α-cristobalite SiO2(101) with a single-silanol density of 4.9 nm⁻², reaction O-SiF3* + H2O → O-SiF2(OH)* + HF (co-reactant's ligand exchange; following O-H* + SiF4 → O-SiF3* + HF; the grafted Si is bonded to one O of the surface), lateral cell size 1.63 nm²; rev-vdW-DF2//r2SCAN+rVV10 (remark: not checked against measurements); adsorption energy before reaction (negative if bound) -0.69 eV; reaction energy (from the separated reactants to the separated products) 0.12 eV; reaction energy (from the separated reactants to the separated products, at the best site found) 0.05 eV; reaction energy (from the separated reactants to the adsorbed products, before desorption) -0.54 eV; desorption energy of the gaseous product 0.66 eV
hydroxyl-terminated α-Al2O3(0001), 15.3 bridging OH per nm², reaction O-H* + Ir(acac)3 → O-Ir(acac)2* + Hacac (first ligand exchange), lateral cell area of 1.37 nm²; ωB97M-V//r2SCAN+rVV10 (remark: not checked against measurements; a bond of the adsorbed molecule has already changed; a structure isn't fully relaxed); adsorption energy before reaction (negative if bound) -1.24 eV
Si(111), with one Br on each top Si atom, etch step (*Si)3SiBr + MeOH(g) → (*Si)3Si(OCH3) + HBr(g) (MeOH replacing Br), 1.15 nm² cell; HSE06-D3(BJ)//r2SCAN+rVV10 with a ωB97M-V cluster correction (remark: not checked against measurements); adsorption energy before reaction (negative if bound) -0.22 eV; reaction energy (from the separated reactants to the separated products) 0.15 eV; reaction energy (from the separated reactants to the adsorbed products, before desorption) -0.08 eV; desorption energy of the gaseous product 0.23 eV
Ge(100)-(2×1):H, one H per surface dimer atom, reaction Ge-H* + MgCp2 → Ge-Mg(C5H5)* + CpH (ligand exchange on a hydrogen-ended surface), lateral cell area of 1.28 nm²; RPBE//r2SCAN+rVV10 (remark: not checked against measurements); adsorption energy before reaction (negative if bound) 0.38 eV; reaction energy (from the separated reactants to the separated products) 0.28 eV; reaction energy (from the separated reactants to the adsorbed products, before desorption) 0.76 eV; desorption energy of the gaseous product -0.48 eV
β-Si3N4(0001) with respective NH2 and NH surface densities of 6.0 and 6.0 nm⁻², reaction N-H* + SiH3(NsBu2) → N-SiH3* + HNsBu2 (first ligand exchange; NsBu2 = di-sec-butylamido), lateral cell size 1.50 nm²; r2SCAN+rVV10 (remark: not checked against measurements); adsorption energy before reaction (negative if bound) -0.64 eV; reaction energy (from the separated reactants to the separated products) -0.42 eV; reaction energy (from the separated reactants to the adsorbed products, before desorption) -0.64 eV; desorption energy of the gaseous product 0.22 eV